Calculated properties

Si-I, H at an interstitial site, charge 0, spin 1/2, about D3d symmetry, nucleus: Si with 4 Si at 2.35 to 2.36 Å, 4.46 Å from the atom with the most spin, mean of 6 alike by DD-PBE0 on HSE06 geometries (remark: this charge is never the stable one; probably depends on the cell's size) -> Voronoi spin population of the atom 0.004 electrons